formula; space group; system; method; remark; binding energy of interstitial P to the vacancy (positive if they attract, without zero-point energy) [eV]; binding energy of interstitial P to the vacancy (positive if they attract, with zero-point energy from r2SCAN) [eV]
zirconium mononitride (ZrN); Fm3̄m; P bound to the N vacancy, P next to 6 Zr; r²SCAN+rVV10 on rescaled r²SCAN geometries; not checked against measurements; 5.87; 5.87
ruthenium(IV) oxide (RuO₂); P4₂/mnm; P bound to the Ru vacancy, P next to 6 O; PBEsol on rescaled r²SCAN geometries; "not checked against measurements; run without spin, though r2SCAN would give the crystal moments"; 5.44; 5.48